First-principles data

According to r2SCAN+rVV10, Cl2 adsorbed on Si(111), with one Cl on each top Si atom (coverage 0.87 per nm², intact) has a minimum nonbonded Cl(ads)···Cl(surf) distance of 3.66 angstrom and a largest change in Cl–Cl bond distance upon adsorption of 0.000 angstrom.